Computed values

Formula & Symmetry & Theory & Volume [Å³/atom] \\
\hline
In2BN3 & Cmc21 & PET-OMAD-S+D3(BJ) (machine-learned potential) & 11.1 \\
ScPb2VO6 & P4/mmm & PBE & 12.9 \\
Na$_3$PtO$_2$ & P4$_2$/mnm & MACE-MPA-0 (machine-learned potential) & 16.7 \\
bismuth antimonide (BiSb) & R3m & LDA & 32.0 \\